Simulation summary

the gas-phase dissociative electron attachment e⁻ + Si(NH2)(NMe2) → Si(NH2)⁻ + NMe2 by r2SCAN-D4//ωB97X-D3(BJ) (remark: not checked against measurements; a ground state's spin is unsure) → thermodynamic threshold (T = 0 K) 3.31 eV
amorphous GaZnO_x (Ga/Zn = 5/1), O atom (bonded to 2 Ga and 1 Zn; to 1 Ga and 2 Zn without the defect; 2.45 Å from the defect) at interstitial H (charge -1; as H on metal; nearest metals Zn at 1.7 Å, Ga at 1.7 Å, Zn at 3.1 Å, Ga at 3.2 Å and Zn at 3.2 Å) by HSE06 on r2SCAN geometries (remark: such values missed their lab check; a learned potential made the glass; usually not the lowest form at this charge; includes a lasting rearrangement of the glass) → ¹⁷O quadrupole coupling constant (C_Q) 4.93 MHz
Se-site F in free-standing 1T-SnSe2 single layer by DFT-HSE06 (remark: a shallow level, mostly set by the cell's size; depends on the cell's size; such values missed their lab check) → donor level (+/0) above E_v 1.15 eV, donor level (+/0) below E_c 0.37 eV, absolute (+1/0) transition level (vacuum level = 0) -5.43 eV
thermal Ru ALD (Ru(acac)2(CO)2 + O3) on Ru(0001), doses: 10 Pa for 2 s then 100 Pa for 10 s, with 5 s purges, acac: acetylacetonate by a mean-field microkinetic model on r2SCAN+rVV10//rev-vdW-DF2 (worse than guessing on published processes) (remark: this model missed its lab check; the model has no sink for the precursor's carbon, so any that stays limits growth; no growth of Ru, with solid RuO2 favoured; that may be false, as this functional puts deposition too far uphill) → net Ru atom uptake per ALD cycle at 100 °C 0.00 atoms/nm²
Cu cluster with 3 atoms on Ti(0001), putative global minimum, unreacted with the surface by r2SCAN+rVV10 (remark: this method missed its lab check; the slab's magnetism may be an artefact) → E_b = [n E_adatom/slab − E_cluster/slab − (n − 1) E_slab]/n 0.28 eV, ΔE for detaching one adatom to infinite separation on the surface 0.34 eV, formation energy per metal atom (reference: bulk metal) 0.24 eV, energy released per atom on forming the adsorbed cluster from free gas-phase atoms (positive if exothermic) 3.90 eV
monoclinic HfO2 (P21/c), Se on O's site, on the O site with 4 Hf neighbours at a mean 2.20 Å, net spin 0 μB at charge +6 and 1 μB at charge +5, in a metastable form at charge +6 by r2SCAN + one-dimensional multiphonon theory with HSE06 coupling (remark: it has rearranged away from the named sites; one charge is never the lowest (negative U); an unsure charge correction; one vibration describes it poorly; one charge would lose its carrier to a band; from an extrapolated curve; other routes probably dominate; such values missed their lab check badly, and real capture can be far faster) → electron capture cross section by direct multiphonon emission at 300 K for the defect in charge state +6 5.5e-19 cm²
w-InN with a 180° domain wall on (31-40), IDB* with kinks 3.5 u.c. apart, migration step = shift of the existing kinks, -2% biaxial strain ⊥ c by r2SCAN+rVV10 (remark: one structure has almost no gap) → average indium bond length within a domain 2.140 Å, mean In bond length at the domain wall 2.134 Å, average bond distance around In in the transition state of domain-wall migration 2.131 Å
hexagonal WRh3 (P63/mmc, hexagonal) by RPBE (remark: not checked against measurements) → Fermi surface area (both spin channels included) 29.3 Å⁻², average carrier speed at the Fermi level 3.95 ×10⁵ m/s, N(E_F) 0.848 states/(eV atom)
model 2 of the SiO2/Si(001) interface, Si atom (bonded to 1 H at 1.49 Å, 1 O at 1.64 Å and 2 Si at 2.32 to 2.47 Å; bonded to the added H; 1.5 Å into the Si from the interface) at interstitial H (charge 0; spin moment 1 μB; 1.9 Å into the Si from the interface) in a stack by PBEsol ΔSCF on HSE06 geometries (remark: atoms' shifts narrowly missed their lab check; one small model of the interface; the mean of any spin-split line; the frozen core made Si's shifts 12% too large in test molecules) → ΔBE (Si 2p, same atom, with defect minus without) -0.22 eV
InGaZnO4 with an amorphous structure, O atom (bonded to 1 In, 1 Ga and 2 Zn; 3.62 Å from the defect) at interstitial H (charge -1; as H on metal; nearest metals In at 1.9 Å, In at 1.9 Å, Ga at 2.8 Å, Ga at 2.8 Å and Zn at 3.2 Å) by HSE06 on r2SCAN geometries (remark: such values missed their lab check; a learned potential made the glass; usually not the lowest form at this charge; includes a lasting rearrangement of the glass; the sign means little, as η is near 1) → ¹⁷O quadrupole coupling constant (C_Q) 1.72 MHz
the reaction TiCl2* → TiCl* + Cl* on Si-terminated C49-TiSi2(021) (axes a < c < b) by optB88-vdW//rev-vdW-DF2 (remark: this method puts whole depositions too far uphill) → reaction energy with each species adsorbed separately -0.30 eV
MoH2Cp2 adsorbed on Si-terminated tetragonal MoSi2(112) by rev-vdW-DF2 (remark: some starts fell apart, so it may be short-lived) → closest Mo(ads)–Si(surf) contact 2.90 Å, closest H(ads)–Si(surf) contact 1.90 Å, longest intra-adsorbate Mo-C bond length 2.36 Å, d_max(C-C) within the adsorbate 1.44 Å, longest intra-adsorbate Mo-H bond length 1.74 Å
NH3 adsorbed on Ir(111) precovered with 1.2 (EtCp) per nm², 1.61 nm² cell by rev-vdW-DF2 (remark: this method missed its lab check on clean surfaces; the clean surface's cell may differ in width) → change in adsorption energy relative to the clean surface (positive = weaker binding) 0.27 eV
gas-phase dissociation SiH(NsBu2) → SiH + NsBu2 by PBE0-D3(BJ)//ωB97X-D3(BJ) (remark: not checked against measurements) → D_0 3.86 eV
amorphous TiO2 with 4.1 OH/nm², reaction [C5H5N]H* + Hf(NMe2)4 → [C5H5N]Hf(NMe2)3* + HNMe2 (Hf(NMe2)4 = tetrakis(dimethylamido)hafnium) at a full inhibitor layer of pyridine (bound by pyridine + H* → C5H6N*; 1.4 per nm²), 1.46 nm² supercell by r2SCAN+rVV10 (remark: not checked against measurements; one patch of a glass that a learned potential made; the reference layer relaxed to a lower form) → E(adsorbed products) − E(separated reactants) -1.88 eV, reaction energy to the fully separated products, referenced to the separated reactants -1.43 eV
aqueous cleavage of the Si-O bond of Si(CH3)3-OSiH3 (a cluster model of a low-k organosilicate) by water (helped by NH4⁺), direct reaction in 1 M etchant without forming an adduct, 3 extra explicit solvent waters by r2SCAN-D4/SMD//B3LYP-D4 (remark: this method missed its lab check) → overall free-energy barrier ΔG‡ (25 °C, largest climb from the reactants or any earlier minimum) 117.4 kJ/mol, per-bond log10 TST rate (rate in s⁻¹) for 1 M etchant at T = 25 °C -7.8
(0001)-oriented α-quartz SiO2 taken from a bare surface of siloxane bridges to a loading of 7.0 adsorbed HBr per nm², removal of one surface atom as H2O(g), 1.44 nm² surface cell by rev-vdW-DF2//r2SCAN+rVV10 (remark: not checked against measurements; a rebuilt layer, which a real surface needn't reach; an upper bound) → lowest removal energy found among the sites, with any ligands supplied by the surface 0.59 eV
Fe-doped tetragonal (P42/nmc) Hf0.5Zr0.5O2 with Fe on 12.5% of cation sites and compensating vacancies on 3.12% of O sites, fully relaxed Hf14Zr14Fe4O62 supercell, one special quasi-random structure by r2SCAN+rVV10 (remark: this method missed its lab check; the tetragonal cell is distorted, and is tetragonal only on average) → tr(ε^S)/3 (static, relative) 26.2, minimum principal value of the static relative permittivity tensor at fixed strain 22.6, middle eigenvalue of the static dielectric tensor at fixed strain 27.4, largest eigenvalue of the static dielectric tensor at fixed strain 28.6
a free-standing (101) film of 8 cation layers cut from polar orthorhombic (Pca21) ZrO2, polar axis c, in-plane lattice relaxed, with areas as cut, bare, faces named by its polarization as cut by r2SCAN+rVV10 (remark: not checked against measurements; the film left that phase as it relaxed, and what it became depends on the search) → avg. O bond length (O CN = 2, negative polar face) 2.04 Å, mean atoms-in-molecules (AIM) charge per O atom bonded to 2 cations at the negative (P−) polar face -1.25 e, avg. O bond length (O CN = 3, negative polar face) 2.14 Å, mean atoms-in-molecules (AIM) charge per O atom bonded to 3 cations at the negative (P−) polar face -1.31 e
adsorbed CH3CH2CH3 on Al/Rh-terminated RhAl(110) by detailed balance with unit sticking on optB88-vdW//rev-vdW-DF2 (remark: the same calculation in rev-vdW-DF2 missed its lab check on binding energies) → base-10 logarithm of the desorption rate constant in s⁻¹ at 200 °C 11.0, base-10 logarithm of the desorption rate constant in s⁻¹ at 300 °C 11.6, base-10 logarithm of the desorption rate constant in s⁻¹ at 400 °C 12.1
a-Al2O3-coated a-SiO2, Si atom (bonded to 3 O at 1.62 to 1.65 Å; 1.9 Å from the defect's centre; 6.4 Å into the amorphous SiO2 from the interface) at an O vacancy (charge +1; spin moment 1 μB; 5.9 Å into the amorphous SiO2 from the interface) in a stack by DFT-HSE06 (remark: one small model of the interface) → ground-state IAO charge of Si 1.39 e
reaction CoCp(CO)* → Co(Cp)* + CO* on Co/Si-terminated CoSi(100) by harmonic transition-state theory on RPBE//rev-vdW-DF2 → base-10 logarithm of the forward reaction rate constant in s⁻¹ at 200 °C 8.9, base-10 logarithm of the forward reaction rate constant in s⁻¹ at 300 °C 9.6, base-10 logarithm of the forward reaction rate constant in s⁻¹ at 400 °C 10.0, 300 °C reverse rate constant per site at unit coverages, log10(k/s⁻¹) 2.4
amorphous GaZnO_x (Ga/Zn = 1/2), Zn atom (bonded to 4 O at 1.94 to 2.13 Å), melt-quench model no. 2, without defects by DFT-r2SCAN (remark: such values missed their lab check; a learned potential made the glass) → ⁶⁷Zn C_Q 31.4 MHz, electric field gradient asymmetry parameter 0.25
a free-standing (010) film of 6 cation layers cut from monoclinic (P21/c) Hf0.5Zr0.5O2, Hf and Zr in alternate planes, with 1 NH3 taken up on each face per 27 Å² cell by HSE06 on r2SCAN+rVV10 geometries (remark: not checked against measurements; sensitive to the arrangement of H; the k-mesh can miss a band edge) → χ (from bulk CBM, face with higher E_vac) 2.03 eV, E_vac − E_CBM(bulk) at the face with the lower vacuum level 1.98 eV